Simulation summary

formula	space group	system	functional	remark	result
Y3Zr3SbAs5	Cm	-	DFT (PBEsol)	-	density of states within about 0.4 eV of the Fermi level 0.415 states/eV per atom; shear modulus (Hill average) 55.33 GPa; Young's modulus (Hill average) 140.1 GPa; highest zone-centre vibration of the computed cell 245.5 cm⁻¹; energy of mixing from YZrSb2 and YZrAs2 in the R-3m structure 14.14 meV/atom; Poisson's ratio (Hill average) 0.266
Hg₅SSeTe₃	#160	+1% uniaxial strain along [0001]	SOGGA	-	volume 31.3 Å³/atom
Mg₂CdHgSe₄	#6	+1% biaxial strain in the (100) plane	hybrid DFT (HSE06)	-	calculated smallest direct gap 1.736 eV
Si₅C₂Ge₂Sn	#160	-	r2SCAN+SOC	-	calculated band gap 0.00 eV
SrCaAuSb	F-43m	+1.5% uniaxial strain along [100], other dimensions held	PET-OMAD-S (machine-learned potential)	-	energy relative to the unstrained cell 1.398 meV/atom; uniaxial stress, positive in tension 1.063 GPa
InHBr	Immm	-	hybrid DFT (HSE06)	-	calculated smallest direct gap 2.166 eV
Ba₂Ca₆Zn₃Ag	#107	-	DFT (r2SCAN)	-	density of states within about 0.4 eV of the Fermi level 0.823 states/eV per atom; highest zone-centre vibration of the computed cell 183.1 cm⁻¹; energy of mixing from BaCa3Zn2 and BaCa3Ag2 in the P4mm structure 1.082 meV/atom
Hg₄Br₃Cl₃I₂	#42	-	HSE06+D3(BJ)	doubtful: the cell and its end members may not have kept one structure	energy of mixing from Hg2Br3I and Hg2Cl3I in the Pmm2 structure 3.087 meV/atom
HgTe (mercury telluride)	#154	+2% biaxial strain in the (11-20) plane	DFT (PBEsol)	-	energy relative to the unstrained cell 4.220 meV/atom; mean in-plane stress, positive in tension 1.102 GPa
Rh₅Pb	#155	-	hybrid DFT (HSE06)	-	calculated band gap 0.00 eV
ordered Hf₀.₂Ti₀.₈S₂	#12	-	rVV10	-	formation energy -1.48 eV/atom
MgCdSc₈Zr₂	#139	+1.6% biaxial strain in the (110) plane	DFT (r2SCAN)	-	density of states within about 0.4 eV of the Fermi level 1.353 states/eV per atom; energy relative to the unstrained cell 4.967 meV/atom; mean in-plane stress, positive in tension 2.007 GPa
InAl₂NP₂	#44	+3% biaxial strain in the (001) plane	DFT (r2SCAN)	-	volume 18.7 Å³/atom
LaPtSb	#194	-	SevenNet-0 (machine-learned potential)	-	formation energy -1.19 eV/atom
ZrTiSi	I4/mmm	+2.4% biaxial strain in the (001) plane	v2-sregTM	-	density of states within about 0.2 eV of the Fermi level 1.090 states/eV per atom
CsRb₂Na₃P₂	#166	on the lattice of CsRb2Na3As2	DFT (PBEsol)	without LO-TO splitting	highest zone-center phonon frequency 283 cm-1
Cu₂CaCl₄	#111	-	DFT (PBEsol)	-	mean electron effective mass 0.37 m_e
NaPSe2	R-3m	-	rMGGAC	-	calculated band gap 1.00 eV
Cd₂PbSSeTe	#107	-	DFT (PBEsol)	-	volume 25.0 Å³/atom
ordered Cd₀.₂Zn₀.₈Se	#119	-	DFT (r2SCAN)	-	formation energy -0.82 eV/atom
Ga₂S₂Te	#109	-	DFT (r2SCAN)	-	density 4.220 g/cm³; mean distance to the nearest neighbour 2.350 Å; lattice constant a 7.139 Å; lattice constant c 10.23 Å; mean distance from S to its 3 nearest neighbours 2.331 Å
Y₂LuInO	#123	-	DFT (PBEsol)	-	calculated band gap 0.00 eV
AgTaO₃ (silver tantalate)	#148	-	DFT-LDA	doubtful: it includes the strain energy of another functional's geometry	formation energy -2.24 eV/atom
ZrTaSnSe₆	#156	-	r2SCAN+D3(BJ)	-	formation energy -0.94 eV/atom